Simulation summary

| Crystal | Space group | Theory | Bulk modulus K [GPa] |
|---|---|---|---|
| Li2PbF6 | P321 | DFT-PBEsol | 38 |
| Hf4VS8Te2 | No. 156 | rVV10 | 36 |
| EuCu2Ga2 | No. 129 | DFT-r2SCAN | 80 |
| Mn7Cr | I4/mmm | MACE-MPA-0 (machine-learned potential) | 87 |